Task: estimate the r²SCAN result for the (001) surface plane of GaSb(BO3)2 in C2, monoclinic.
Answer: surface formation energy 0.61 J m⁻²

Q: What does HSE06 fit to orders give for SnV2O6 in P42/mnm (transition: Curie)?
A: The mean-field TC from exchange constants fitted to HSE06 energies of magnetic configurations is 37 K, the HSE06 Weiss constant from a fit to ordered spin states is 37 K, the spin-wave bandwidth (HSE06, total-energy mapping) is 44 meV and the HSE06 spin wave stiffness coefficient from exchange constants fitted to spin configurations is 11 meV Å².

Task: estimate the r²SCAN result for potassium tetrafluoroargentate(II) in P2_1/c, monoclinic (remark: the magnetic order is undecided).
Answer: magnetization M 0.14 μ_B/atom

Q: What does r2SCAN+rVV10 give for Ba3SrTi4O12 in I4mm, tetragonal?
A: The V/N is 12.6 Å^3/atom.

Task: estimate the r2SCAN+rVV10 result for NaCa8Mn15Sb16 in Cm.
Answer: largest site-resolved magnetic moment 4.29 Bohr magnetons, magnetization 0.06 T, spin polarization ratio at the Fermi energy (absolute value) 3 % and lowest energy among non-FM spin configurations, referenced to FM -206 meV per magnetic atom

Task: estimate the r²SCAN result for the (0001) surface plane of K6PtSb2 in R-3m, rhombohedral (remark: on (0001), C next to K, H to Sb).
Answer: dissociative chemisorption energy of CH4 with fragments on neighbouring sites at the r²SCAN level 0.90 eV

Task: estimate the the study of a defect (r2SCAN, against HSE06's band edges) result for C_i in AgZn3InS5 in P1, triclinic.
Answer: mid-gap defect formation energy in the most favourable chemical-potential limit 4.46 eV and interstitial E_f at EF = Eg/2 (elemental chemical potential) 4.46 eV

Task: estimate the HSE06 result for ZnAlAsSe in Pmn21.
Answer: ΔEf -0.74 eV/atom

Task: estimate the HSE06 result for olivine-type CaYGaO4 in Pnma.
Answer: calculated smallest direct band-gap energy Eg,dir 5.38 eV, crystallographic density Dx 4.44 g cm⁻³ and energy above the lowest-energy combination of other phases -21 meV atom⁻¹

Task: estimate the r2SCAN+rVV10 result for the (10-11) surface of Cs3K in P63/mmc.
Answer: surface formation energy 0.11 J m⁻²

Task: estimate the r²SCAN result for Fe3Pt4Al in P4/mmm, tetragonal.
Answer: largest site-resolved magnetic moment 3.33 Bohr magnetons, magnetization 1.12 T, spin polarization ratio at the Fermi energy (absolute value) 58 % and lowest energy among non-FM spin configurations, referenced to FM 30 meV per magnetic atom

Q: What does r²SCAN give for La12CoNi23Rh36 in P-6m2, hexagonal?
A: The ΔEf is -0.36 eV/atom.